rev-vdW-DF2 gives *CH2CHCH(CH2)O → *CH2CH(O)CHCH + *H over Ir(111) (remark: not checked against measurements) a reaction energy E_rxn, non-interacting separate adsorbates of 0.08 eV.
rev-vdW-DF2 gives the surface reaction Ni(CO)3(a) → Ni(CO)2(a) + CO(a) on NiSi(010) terminated by both Ni and Si atoms (cell with b < a < c) a Ni-C bond length in the transition state (breaking bond) of 3.15 Å, a rigid-slab imaginary frequency at the first-order saddle point, given as a positive number of 69 cm^-1, a net adsorbate charge at the transition state from Bader analysis of -0.94 e and a ZPE difference between transition state and initial state of -0.02 eV.
r2SCAN+rVV10 gives a single molybdenum adatom on Cu(100) whose surface layer is a quarter Au (remark: the adatom is metastable, as it's lower once it enters or rearranges the surface; the added element's arrangement is assumed) an energy change for site exchange with a surface atom of -0.291 eV.
rev-vdW-DF2 gives the elementary step AlFI* → AlI* + F* at the Al/Co-terminated (110) surface of CoAl (remark: this method missed its lab check; a bond is so stretched that an adsorbate may be little more than its pieces) a transition-state energy relative to the adsorbed reactant of 1.49 eV.
ωB97M-V/SMD//B3LYP-D4 with no outer waters gives [ZnF4]²⁻ in aqueous solution (tetrahedral shape, 2S + 1 = 1) a bond order between zinc and fluorine from Wiberg analysis of 0.16.
r2SCAN-D4//ωB97X-D3(BJ) gives the gas-phase dissociative ionization e⁻ + C6H5Br → C6H4Br⁺ (SMILES Brc1[c]cccc1) + H + 2 e⁻ (parent molecule: bromobenzene) a thermochemical threshold Eth(0 K) of 13.21 eV.
HSE06 on r2SCAN geometries predicts that the IDB* inversion domain boundary on (11-20) in silicon carbide in P6_3mc, #186 (remark: not checked against measurements) has a fault energy per unit area of 540 mJ/m².
PBEsol ΔSCF on r2SCAN+rVV10 geometries gives a surface Ru atom (bonded to 3 H and 9 Ru, and to Cl of the adsorbate; 0.1 Å above the adsorbate-free surface's top heavy atom; one of 3 alike) beside adsorbed atomic Cl on Ru(0001) with 1 ML of H in fcc sites (adsorption density 0.99 nm⁻²) a Ru 3d5/2 BE (vs. EF, one-point calibration to experiment) of 279.81 eV and a XPS chemical shift of Ru 3d5/2 from the substrate component of -0.18 eV.
r²SCAN predicts that the I1-type BSF on (0001) in cadmium sulfide in P6_3mc, #186 (εzz = +3% (z ∥ plane normal), enthalpy at the corresponding fixed σzz, repeat distance 52 Å) (remark: not checked against measurements) has a calculated bandgap narrowing of 0.007 eV, a valence band edge shift with respect to the perfect crystal of 0.001 eV and an E_CBM − E_CBM(perfect crystal) of -0.005 eV.
ωB97M-V//ωB97X-D3(BJ) predicts that gaseous NH2F (name: fluoroamine) has a N(2p) character of the hole left by vertical ionisation of 64 %, a F(2p) character of the hole left by vertical ionisation of 25 %, a N(2s) character of the hole left by vertical ionisation of 9 % and a hole-orbital RMS radius (vertical ionisation) of 1.1 Å.
r2SCAN+rVV10 predicts that the band of the O-H stretch of hydrogen-bonded OH bonded to Si (the 3rd highest in wavenumber of 3 such; one mode per cell) at the reacting site after the step O-H* + SiMe2(NMe2)2 → O-SiMe(NMe2)2* + CH4 on amorphous SiO2 with a surface OH density of 4.1 nm⁻² (1.5 nm² surface cell) (remark: such values missed their lab check in r2SCAN+rVV10; one small patch, and a learned potential made the glass; the product may have lower forms) has a harmonic vibrational frequency of 2836 cm^-1 and a harmonic band position after H → D exchange of 2084 cm^-1.
B2GP-PLYP-D3(BJ)//ωB97X-D3(BJ) gives the gas-phase dissociative ionization e⁻ + GeH3(NMe2) → GeH2(NMe2) + H⁺ + 2 e⁻ (remark: not checked against measurements) a thermochemical threshold Eth(0 K) of 16.86 eV.
harmonic transition-state theory on RPBE//rev-vdW-DF2 gives the reaction CH2CH* → C2H2* + H* on Mo/N-terminated β-Mo2N(001) a log10 k_fwd (s⁻¹) at 200 °C of 9.8, a log10 k_fwd (s⁻¹) at 300 °C of 10.4, a log10 k_fwd (s⁻¹) at 400 °C of 10.8 and a log10 of the reverse reaction rate per site in s⁻¹ at unit coverages and 300 °C of 9.3.
r2SCAN+rVV10 predicts that tetrakis(dimethylamido)hafnium adsorbed on a full inhibitor layer of bis(dimethylamino)dimethylsilane (bound by SiMe2(NMe2)2 → SiC4H12N* + C2H6N*; 1.1 per nm²), less one molecule per cell, on clean TiN(100) surface (surface cell area 1.78 nm²) (remark: not checked against measurements) has an energy of molecular adsorption, with negative values meaning bound of -3.07 eV.
ωB97M-V//ωB97X-D3(BJ) predicts that the gas-phase dissociation Ga(NEt2)3⁻ → Ga(NEt2)2 + NEt2⁻ (remark: not checked against measurements) has a 0 K dissociation energy of 2.52 eV.
ωB97M-V//PBE0-D3(BJ) in PySCF predicts that the gas-phase reaction CoCp(C2H4)(CO) → CoCp(CO) + C2H4 (remark: this method missed its lab check; unsure, as CCSD(T) disagrees) has a bond-breaking enthalpy at 298 K of 74.9 kJ mol⁻¹.
scalar-relativistic MP2 predicts that an isolated pair of neutral Mn and Re atoms (lowest electronic state found, relative to the separate atoms) (remark: not checked against measurements; lacks spin-orbit coupling, which matters here; far from CCSD(T), as second order isn't enough) has an interatomic potential at 1.2 Å of 39.99 eV, an interatomic potential at 1.3 Å of 20.81 eV, an interatomic potential at 1.4 Å of 7.569 eV, an interatomic potential at 1.5 Å of 0.474 eV and an interatomic potential at 1.8 Å of 4.334 eV.
ωB97M-V//ωB97X-D3(BJ) predicts that gaseous MoO2(OEt) (name: ethoxodioxomolybdenum) (remark: not checked against measurements) has a VIE of 8.93 eV, an adiabatic ionization potential of 8.60 eV, an electron affinity at the fixed neutral geometry of 1.67 eV, an adiabatic electron affinity of 1.91 eV and a vertical detachment energy of the anion of 2.02 eV.
r2SCAN+rVV10 predicts that wurtzite GaN with 16.7% La on the cation sublattice (ε = 0% (biaxial), (0001) film, Ga40La8N48 SQS supercell, collective wurtzite-to-wurtzite inversion via the layered-hexagonal geometry) has a mean anion shift relative to the cation sublattice of 1.280 Å and an average dynamical charge per anion along the switching path of -2.97 e.
HSE gives one N atom replacing one O atom in amorphous In-Zn oxide (In:Zn atomic ratio 1:5) (mean over 3 sites with 4 Zn around the defect's anion, Fermi level at the conduction band minimum, against ½N2 and ½O2) (remark: a learned potential made the glass; not checked against measurements, and a related check on crystals missed) a formation energy of the defect in the -1 charge state of 4.20 eV.
r²SCAN gives potassium interstitial in amorphous TiSi2O6 (q = +1, cell-to-cell mean) (remark: not checked against measurements; a learned potential made the glass) a barrier for 10 Å migration out of its deepest site of 1.35 eV.
transition-state theory on ωB97M-V//r2SCAN+rVV10 gives the reaction O-H* + Mo(NtBu)2(NMe2)2 → O-Mo(NtBu)2(NMe2)* + HNMe2 (Mo(NtBu)2(NMe2)2 = bis(tert-butylimido)bis(dimethylamido)molybdenum) at a full inhibitor layer of aniline (bound by aniline + OH* → C6H6N* + H2O; 4.5 per nm²) on a-Al2O3 (7.2 OH/nm²) (10 Pa gas pressure, 1.11 nm² cell) (remark: not checked against measurements; a surface atom is drawn up, over an unknown barrier; crowded by its periodic images; from a constrained structure, not a true saddle; one patch of a glass that a learned potential made; the final products' energy is unknown; the slab has a lower form; with estimated vibrations) a log10 of the net rate per site in s⁻¹ at 150 °C, ignoring competing reactions of -114.3, a log10 of the net rate per site in s⁻¹ at 250 °C, ignoring competing reactions of -93.5 and a log10 of the net rate per site in s⁻¹ at 350 °C, ignoring competing reactions of -79.4.
DFT-LDA gives wurtzite AlN with 29.2% Sc on the cation sublattice (0 GPa, Al34Sc14N48 quasirandom supercell, single configuration) a static relative permittivity εr normal to c at constant strain of 9.60 and an ε∥(0) for E ∥ c at fixed strain of 12.97.
ωB97X-D3(BJ) predicts that the gas-phase reaction Hf(CH3)2Cp2 + cyclo[NHSiH2NHSiH2] → Hf(cyclo[NSiH2NHSiH2])(CH3)Cp2 + CH4 (second reactant: a molecular model of a silazane ring of two Si; surface modeled: silicon nitride) (remark: a structure keeps a stray imaginary mode) has an activation entropy ΔS‡ at 298 K and 1 bar for the singlet pathway from isolated reactants of -204.1 J/(mol K) and a zero-point energy correction to the activation enthalpy from separated reactants (singlet pathway) of 2.2 kJ mol⁻¹.
r2SCAN on r2SCAN+rVV10 geometries predicts that an unsupported (010) nanosheet comprising 6 cationic layers of m-HfO2 (P21/c) (1 O removed per 26 Å² of each surface, with 2 Cl added in place of each) (remark: not checked against measurements) has a surface formation energy (mean of both faces, relative to the crystal and free HCl and H2O at 0 K) of 1.3 J m-2, a formation energy relative to bulk monoclinic P21/c and gas-phase HCl and H2O at 0 K of 345.2 meV per cation, a substitution energy per O replaced with 2 Cl, relative to the clean slab, with HCl as reactant and H2O as by-product (negative if exothermic) of -0.500 eV and an absolute value of the vacuum-level discontinuity across the film of 0.02 eV.
DD-PBE0 on HSE06 geometries gives N on O's site in wurtzite ZnO in P63mc (charge +2, spin 1/2, about Cs symmetry, nucleus: N with 1 O at 1.36 Å and 3 Zn at 1.93 to 2.13 Å, part of the defect and with the most spin) (remark: this charge is never the stable one) an isotropic part of the nitrogen-14 hyperfine tensor of 19.0 MHz, a dipolar hyperfine coupling T of ¹⁴N (A∥ = A_iso + 2T) of 27.0 MHz, a quadrupolar coupling constant CQ for nitrogen-14 of -5.35 MHz and a Voronoi spin population of the atom of 0.506 electrons.
optB88-vdW//rev-vdW-DF2 predicts that the reaction AlH(CH3)2Cl* → AlH(CH3)Cl* + CH3* on Al/Rh-terminated RhAl(110) (remark: this method puts whole depositions too far uphill; a bond is so stretched that an adsorbate may be little more than its pieces) has a reaction energy E_rxn, non-interacting separate adsorbates of -0.17 eV.
ωB97M-V//ωB97X-D3(BJ) predicts that the gas-phase dissociation SnH2(PMe3)⁺ → SnH2⁺ (as loosely held pieces) + PMe3 (remark: not checked against measurements) has a 0 K dissociation energy of 2.06 eV.
ωB97M-V/SMD//B3LYP-D4 gives the cleavage of the Si–Ge bond by aqueous F⁻ in the SiF3-GeH3 cluster model of SiGe (3 additional explicit water molecules, 1 M etchant, associative pathway, not the lowest path found) (remark: this method missed its lab check; rough, as a constrained structure stands in for a saddle; ωB97M-V's barriers for Ge and SiGe are far above those from measured etch rates) an overall free-energy barrier ΔG‡ (25 °C, largest climb from the reactants or any earlier minimum) of 58.4 kJ mol⁻¹.
B2GP-PLYP-D3(BJ)//ωB97X-D3(BJ) gives dissociative ionization of gas-phase C2F5CN by electron impact to give CF3CFCN⁺ + F + 2e⁻ (parent molecule: pentafluoropropionitrile) (remark: this method's mean absolute error is over its lab check's limit) a thermochemical threshold Eth(0 K) of 14.67 eV.
r²SCAN predicts that interstitial N next to interstitial N in diamond cubic Si in Fd-3m (charge 0, C2h symmetry, local vibrational mode: the 7th highest of 8, mostly of atoms other than the defect's N and N) has a harmonic wavenumber shift Δν for double ¹⁵N-for-¹⁴N substitution of the defect's two nitrogen atoms of -0.7 cm^-1.
r²SCAN predicts that a pair made of O-site F and interstitial H in HZO in Pc, #7 (polar o-phase, alternating Hf/Zr (001) layers, q = 0, 3-coordinate O site, defect point group C1) has a length of the H–Hf bond at the defect center in a supercell of 96 lattice sites with single-k-point sampling of 1.970 Å, a length of the F–H bond at the defect center in a supercell of 96 lattice sites with single-k-point sampling of 2.053 Å and a net spin magnetic moment of 0 Bohr magnetons.